We ran r2SCAN on a Zn atom (bonded to 4 O; 3.84 Å from the defect) at an O vacancy holding one H (charge -1; as H on metal; the missing O was bonded to 1 Ga and 3 Zn; nearest metals Zn at 1.8 Å, Zn at 1.9 Å, Zn at 2.0 Å, Ga at 3.0 Å and In at 3.3 Å) in amorphous form of InGaZnO4 (remark: such values missed their lab check; a learned potential made the glass; it may ionize in a larger cell; metals trap two of the electrons, and in HSE06 such forms are almost never as stable as charge +1) and found that its quadrupole coupling C_Q of ⁶⁷Zn is -16.5 MHz and its field-gradient asymmetry η is 0.48.